First-principles data

A neutral K vacancy (8-fold site) in K2NaBP2 (C2/m) (36-site supercell) was studied in DFT (PBEsol) (remark: doubtful), where its net spin moment of the cell equals 0.245 μB and its largest spin moment on one atom equals 0.013 μB.

A neutral Si vacancy (site 5 of 5) in SnSi11 (P31m) (36-site supercell) was studied in optPBE-vdW, where its calculated gap between filled and empty levels equals 0.000 eV.

The (001) surface of lead dioxide (C2/m) (8.4 Å thick) was studied in DFT (PBEsol), where its ionization energy equals 7.49 eV.

Within DFT (PBEsol), the (101) surface of Zr5Te4 (I4/m) (3.6 Å thick) is found to have a density of states within about 0.2 eV of the Fermi level of 0.980 states/eV per atom.

The (101) surface of RbIF (I4/mmm) (8.1 Å thick) was studied in DFT-LDA, where its ionization energy equals 4.46 eV.

The (100) surface of CsCaMnCl6 (C2) (3.5 Å film) was studied in HSE06 hybrid DFT, where its calculated band gap equals 2.32 eV.

Within r2SCAN meta-GGA, a freestanding sheet of Ti2MoS6 is found to have a work function of 6.08 eV.

Within r2SCAN+D3(BJ)-ATM, a neutral K vacancy (9-fold site) in K3LiIrO4 (C2/c) (36-atom cell, from the pure elements) is found to have a formation energy of 2.70 eV.